Compound & System & Method & Result \\
\hline
aqueous [As(C3H2O4)(OH)2]⁻ & seesaw, singlet, ligand bound by 2 carboxyl O; ligand, in any protonation state: malonate & B3LYP-D4/C-PCM with no outer waters & internuclear distance between the most positively charged H and the O bonded to it 0.974 Å; E$_{ZPE}$ 212.3 kJ mol⁻¹; arsenic coordination number (CN) 4 \\
aqueous species Ce(H$_{2}$PO$_{2}$)(H$_{2}$O)$_{7}$²⁺ & dodecahedral, doublet, ligand bound by 1 O; ligand, in any protonation state: hypophosphite & B3LYP-D4/C-PCM with no outer waters & internuclear distance between the most positively charged H and the O bonded to it 0.971 Å; E$_{ZPE}$ 511.5 kJ mol⁻¹; cerium coordination number (CN) 8 \\